Calculations on tetragonal Ti₅Zn₂Ga (I4/mmm, #139) with r2SCAN meta-GGA (remark: metallic, and in good metals electrons carry most of the heat) yield a Pugh's ductility index (B/G) of 1.77, a longitudinal sound velocity v_L of 5.92 km/s, a transverse elastic wave velocity v_t of 3.36 km/s, an average elastic wave velocity v_m of 3.74 km/s, a Debye temperature θ_D of 443 K and a minimum lattice contribution to the thermal conductivity of 1.1 W/(m K).